| Crystal | Symmetry | Theory | Computed band gap [eV] | experimental value |
|---|---|---|---|---|
| copper zinc gallium selenide (CuZn2GaSe4) | I-4 | DFT-HSE06 | 1.64 | - |
| rubidium lithium niobium sulfide (Rb2LiNbS4) | Fddd | DFT-HSE06 | 3.28 | - |
| X2-Sc2SiO5 | C2/c | DFT-HSE06 | 6.43 | - |
| scandium indium sulfide (ScIn2S4) | C2/m | DFT-HSE06 | 2.47 | - |
| silver iron vanadium oxide (AgFeV2O7) | P-1 | r2SCAN+U | 1.69 | - |
| strontium zinc tantalum oxide (Sr3ZnTa2O9) | P-3m1 | DFT-HSE06 | 5.00 | - |
| gallium tin telluride (Ga2SnTe) | I-42d | DFT-HSE06 | 0.70 | - |
| Cr2SiO4 | Fddd | r2SCAN+U | 2.70 | - |
| calcium tin oxide (CaSn2O5) | Cmcm | G0W0 with spin-orbit coupling | 3.84 | - |
| scandium zirconium oxide (Sc2Zr5O13) | R3 | DFT-HSE06 | 5.57 | - |
| TlVS2 | Amm2 | DFT-r2SCAN | 0.00 | - |
| BaSn2P2 | R-3m | DFT-HSE06 | 0.22 | - |
| La4P2Br3 | P-3m1 | vdW-DF-cx | 0.00 | - |
| strontium aluminum fluoride (SrAlF5) | P21/c | DFT-HSE06 | 9.92 | - |
| MgSiO3 post-perovskite | Cmcm | DFT-HSE06 | 7.03 | MgSiO3 (enstatite, Pbca): band gap = 8.8 eV (300 K, normal-incidence specular reflectance) |
| wurtzite GaAs | P63mc | r2SCAN+rVV10 | 1.04 | GaAs (zincblende, F-43m): band gap = 1.43 eV |
| In3AsS3 | Cm | HSEsol | 1.17 | - |
| AgReO4 | I41/a | DD-r2SCANH with spin-orbit coupling | 4.04 | - |
| Rb3TeSe2 | P-62m | DFT-HSE06 | 1.29 | - |
| GaLi4SbO6 | C2 | DFT-r2SCAN | 4.48 | - |
| ScCoSr2AsO3 | P4/nmm | DFT-HSE06 | 0.00 | - |
| hafnium molybdenum oxide (HfMoO4) | Cmmm | DFT-HSE06 | 1.11 | - |
| theta-Al2O3 | - | DD-RSH-CAM | 8.67 | band gap = 7.4 eV (θ) |
| Cd4O5H2 | P-3m1 | DD-r2SCANH with spin-orbit coupling | 2.26 | - |
| intermetallic Y3Ni4Ga4 | Immm | DFT-r2SCAN | 0.00 | - |
| double perovskite AlSr2SbO6 | - | DFT-HSE06 | 4.24 | - |
| CaCrO4 | I41/amd | HSE06+D3 | 3.82 | - |
| magnesium beryllium telluride (MgBeTe2) | Pna21 | an optimally tuned hybrid with spin-orbit coupling | 3.60 | - |
| thorium titanium oxide (ThTi2O6) | C2/c | DFT-HSE06 | 4.91 | - |
| double perovskite WCdSr2O6 | P21/c | DFT-HSE06 | 4.69 | - |
| InVO4 | Cmcm | r2SCANh | 4.55 | - |
| delafossite CuYO2 | R-3m | DFT-HSE06 | 3.93 | CuYO2 (phase not stated): optical gap = 3.5 eV |